| formula | space group | functional | remark | result |
|---|---|---|---|---|
| AuSiNS | P21/c, monoclinic | r²SCAN+rVV10 | - | theoretical density 6.74 g/cc; energy relative to competing phases 155 meV per atom; cohesive energy (E_coh) 4.72 eV atom⁻¹ |
| MgNb2O6 | P3, trigonal | r2SCAN | - | incompressibility 152 GPa |
| Mg2Ta2O5 | P-3, trigonal | PET-MAD, harmonic, on a structure that the potential relaxed and DFT didn't | - | lowest zone-center optical phonon frequency (MLIP, imaginary shown as negative) 33 1/cm; ω_max(Γ) (MLIP, no LO-TO splitting) 810 1/cm; lowest cell-doubling zone-boundary phonon frequency (MLIP, imaginary modes shown as negative) 18 1/cm; largest imaginary phonon frequency from a machine-learning potential (given as negative, 0 if none) 0 1/cm; phonon ω_max (MLIP) 810 1/cm; mean phonon frequency ⟨ω⟩ (MLIP) 359 1/cm |
| W7Ge3 | P-3m1, trigonal | r2SCAN | - | theoretical density 13.46 g/cc; energy relative to competing phases 114 meV per atom; cohesive energy (E_coh) 6.63 eV atom⁻¹; density of states at the Fermi level 0.36 per eV per atom |
| ScGaO | R-3, rhombohedral | r2SCAN | - | volume per atom 14.1 Å^3/atom |
| LiHgAs | Pnma, orthorhombic | r²SCAN+rVV10 | - | theoretical density 7.43 g/cc; energy relative to competing phases 28 meV per atom; cohesive energy (E_coh) 2.16 eV atom⁻¹; density of states at the Fermi level 0.01 per eV per atom |
| Bi2Cu2O5 | P42/m, tetragonal | r²SCAN+rVV10 | - | largest atom-resolved magnetic moment 0.58 Bohr magnetons; magnetization 0.00 T; energy advantage of parallel spin alignment over the best alternative arrangement -30 meV per magnetic atom |
| CoGaNbS4 | P-3m1 | r²SCAN+rVV10 | - | volume per atom 18.5 Å^3/atom |
| Sr2Gd2Lu2NiTe5 | Cm, monoclinic | r2SCAN | the magnetic order is undecided | largest atom-resolved magnetic moment 7.20 Bohr magnetons; magnetization 0.00 T; unsigned degree of spin polarisation at EF 0.00 %; energy advantage of parallel spin alignment over the best alternative arrangement -0.9 meV per magnetic atom |
| SnMo2Se5 | P-1 | r²SCAN+rVV10 | - | theoretical Eg 0.68 eV |
| InBi | Pnnm | r²SCAN+rVV10 | - | theoretical density 7.52 g/cc; energy relative to competing phases 36 meV per atom; cohesive energy (E_coh) 2.60 eV atom⁻¹; density of states at the Fermi level 0.06 per eV per atom |
| Zr2Mn5Sn3 | P4mm, tetragonal | r2SCAN | - | volume per atom 19.0 Å^3/atom |
| B28C3 | P1, triclinic | r2SCAN | - | theoretical Eg 1.76 eV |
| CoRhAs(100) | Pnma, orthorhombic | PBEsol | - | surface energy γ 1.23 J m-2 |
| KAsTeO6 | P312 | HSE06 | - | theoretical Eg 4.98 eV |
| Ni2Pd6Te | I4/mmm, tetragonal | r2SCAN | - | E_form -0.09 eV atom⁻¹ |
| Co4Si7 | R-3m, rhombohedral | r2SCAN | - | E_form -0.41 eV atom⁻¹ |
| Nb12VO12 | Im-3m | r2SCAN | the magnetic order is undecided | net magnetization 0.00 Bohr magnetons per atom |
| Sr3PbSe4 | Pm-3m, cubic | HSE06 | - | theoretical smallest direct band-gap energy Eg,dir 1.79 eV; theoretical band gap including spin-orbit coupling 0.64 eV |
| Fe2PdS4 | I4/m, tetragonal | r²SCAN+rVV10 | - | largest atom-resolved magnetic moment 3.16 Bohr magnetons; magnetization 0.00 T; energy advantage of parallel spin alignment over the best alternative arrangement -498 meV per magnetic atom |
| CoC | P-3m1, trigonal | r²SCAN+rVV10 | the magnetic order is undecided | net magnetization 0.89 Bohr magnetons per atom |
| CrNi2Ir | Pmmn, orthorhombic | r2SCAN | - | theoretical density 12.54 g/cc; energy relative to competing phases 81 meV per atom; cohesive energy (E_coh) 5.02 eV atom⁻¹; density of states at the Fermi level 1.20 per eV per atom |
| Mg2MnWN4 | P63/mmc, hexagonal | HSE06 | - | theoretical Eg 0.56 eV |
| BeAl2Ge2As4 | Pc, monoclinic | r²SCAN+rVV10 | - | E_form -0.35 eV atom⁻¹ |
| Ba2Fe2O5(011) | Ama2, orthorhombic | r2SCAN | - | surface energy γ 0.66 J m-2 |
| half-Heusler ScPtSb | - | r2SCAN | - | net magnetization 0.00 Bohr magnetons per atom |
| Sn5Te4 | P-43m, cubic | r²SCAN+rVV10 | - | volume per atom 33.7 Å^3/atom |
| CuSn2O3 | P21/c | r²SCAN+rVV10 | - | E_form -1.39 eV atom⁻¹ |
| AlMo5O9 | P2/c, monoclinic | r²SCAN+U | - | theoretical density 6.47 g/cc; energy relative to competing phases 79 meV per atom |
| Sm3YS4 | Pm-3m | r2SCAN | 4f moments left out | net magnetization 0.00 Bohr magnetons per atom |
| AgNbSiS4 | P2/m, monoclinic | r²SCAN+rVV10 | - | net magnetization 0.00 Bohr magnetons per atom |
| CuGaAs2Se2(010) | Cm, monoclinic | r2SCAN | - | VBM depth below vacuum 4.94 eV |